We ran GGA-PBEsol on orthorhombic CuHf₂Ni in Amm2 (+1.6% biaxial strain in the (010) plane) and found that its mean Fermi velocity is 2.143 10⁵ m/s and its energy relative to the unstrained cell is 5.041 meV/atom.
When tetragonal AuGaSeTe in P4/mmm is calculated with GGA-PBEsol, the mean Fermi velocity is 7.075 10⁵ m/s.
We ran r²SCAN on dhcp La (started as P63/mmc) (remark: doubtful) and found that its mean Fermi velocity is 2.547 10⁵ m/s.
We ran GGA-PBEsol on rhombohedral AsBInSb in R3m and found that its mean Fermi velocity is 9.351 10⁵ m/s.